compound	symmetry	system	method	remark	result
monoclinic ZrHf$_2$S$_4$Se$_2$	C2, no. 5	two-dimensional structure, 3 layers	rVV10	-	energy of cleavage 0.4 J/m2
monoclinic MnTi$_2$SeS$_5$	Cm, no. 8	-	rVV10	-	electronic DOS in a window of about ±0.4 eV centered on the Fermi energy 0.302 states/eV per atom; spin polarisation in the vicinity of the Fermi level -14.41 %; maximum atom-resolved spin moment 2.755 μ_B; mixing enthalpy with respect to C2/m Ti$_2$MnSe$_6$ and C2/m Ti$_2$MnS$_6$ -8.448 meV/atom
tetragonal RhLaMgGe$_2$(100) surface	I-4m2, no. 119	10.4 Å film	HSE06	-	work function φ 3.6 eV
rhombohedral Zn$_2$Co$_3$Nb$_2$(0001) surface	R-3m, no. 166	12.6 Å film	r2SCAN	-	work function φ 4.7 eV
TaRh	P4/nmm	neutral Rh vacancy, 32-atom cell	r2SCAN	-	electronic DOS in a window of about ±0.4 eV centered on the Fermi energy 0.798 states/eV per atom
hexagonal AlTi$_3$Zr$_2$	P-62c, no. 190	neutral Al on the Zr site, 36-atom cell	r2SCAN	-	electronic DOS in a window of about ±0.4 eV centered on the Fermi energy 1.091 states/eV per atom
GaAlNP	Pmc21	O substituting for N, 1 in 8	r2SCAN+D4	-	computed max. energy gap near E$_F$ 0.561 eV; computed occupied-unoccupied gap 0.000 eV
monoclinic In$_9$Ag$_2$Sr$_3$	C2/m, no. 12	neutral H interstitial defect, 28-atom cell, from the pure elements	optB88-vdW	doubtful: it includes the strain energy of another functional's geometry	defect formation enthalpy ΔH$_f$ 0.3 eV
Cr3Mn3Te8	R-3m	Fe substituting for Mn (6-fold site), 1 in 6	optPBE-vdW	-	electronic DOS in a window of about ±0.4 eV centered on the Fermi energy 0.551 states/eV per atom; spin polarisation in the vicinity of the Fermi level -3.84 %; M$_{tot}$ per cell 43.61 μ_B; maximum atom-resolved spin moment 4.065 μ_B
tetragonal NiCo$_3$Mn$_4$(100) surface	I4/mmm, no. 139	6.0 Å film	r2SCAN	doubtful	spin polarisation in the vicinity of the Fermi level -10.84 %
monoclinic Pt$_2$Se$_3$Te	Pm, no. 6	two-dimensional structure, 2 layers	rVV10	-	electronic DOS in a window of about ±0.2 eV centered on the Fermi energy 0.195 states/eV per atom
In4Ga2N3As3	P3m1	Cd substituting for In (site 4 of 4), 1 in 16	r2SCAN	-	lattice parameter a 3.773 Å; c-axis length 19.20 Å; average distance from the dopant site to its nearest neighbor 2.183 Å; change in average atomic volume -0.711 %
Hf3TaSe8	P2/m	-	r2SCAN+SOC	-	computed band-gap energy 0.0 eV
YCu6Ge2	P4/mmm	neutral Cu-on-Ge antisite, 36-atom cell	r2SCAN	-	average outward displacement of the defect's nearest neighbors -0.021 Å; maximum atomic displacement in the host lattice 0.099 Å
monoclinic Sr$_6$Se$_2$Te$_3$S	Cm, no. 8	-	r2SCAN+SOC	doubtful: it includes the strain energy of another functional's geometry	mixing enthalpy with respect to P-3m1 Sr$_3$SeTe$_2$ and P-3m1 Sr$_3$SeS$_2$ 20.15 meV/atom
SiBiTe3	P-31m	sheet, 1 layer	PBEsol+D3	-	conduction band minimum below the vacuum level 4.0 eV
UFeSi	Pnma	Zr substituting for U, 12.5% Zr	rVV10	-	electronic DOS in a window of about ±0.4 eV centered on the Fermi energy 1.357 states/eV per atom; spin polarisation in the vicinity of the Fermi level 9.30 %; M$_{tot}$ per cell 3.31 μ_B; maximum atom-resolved spin moment 0.561 μ_B
orthorhombic Hf$_2$O	Pnnm, no. 58	-	TM	doubtful: it includes the strain energy of another functional's geometry	formation energy -1.9 eV atom⁻¹
BaAu2AgGa	I-4m2	neutral Au vacancy, 25-atom cell, from the pure elements	PBEsol	-	defect formation enthalpy ΔH$_f$ 0.6 eV
H4CoO2Br2	C2/m	neutral Kr interstitial, 27-atom cell, from the pure elements	LDA	doubtful: it includes the strain energy of another functional's geometry	defect formation enthalpy ΔH$_f$ 1.0 eV
trigonal Bi$_2$Ba$_2$Se$_5$	P-3m1, no. 164	neutral Bi on the Se site (next to 6 Ba), 36-atom cell	rev-vdW-DF2	doubtful: the moment doesn't fit the electron count, so bands are partly filled on this k-mesh	M$_{tot}$ per cell 0.888 μ_B; maximum atom-resolved spin moment 0.397 μ_B
tetragonal SrHfO3	I4/mcm	In substituting for Hf, 1 in 6	PBEsol	-	M$_{tot}$ per cell 0.979 μ_B; maximum atom-resolved spin moment 0.169 μ_B
rhombohedral tin sesquiselenide(10-11) surface	R-3c, no. 167	8.7 Å film	vdW-DF2	-	electronic DOS in a window of about ±0.2 eV centered on the Fermi energy 0.600 states/eV per atom
cubic Ir$_3$Ba$_2$O$_9$	I23, no. 197	Sb substitutional on Ir, 1 in 6	TM	-	electronic DOS in a window of about ±0.4 eV centered on the Fermi energy 0.488 states/eV per atom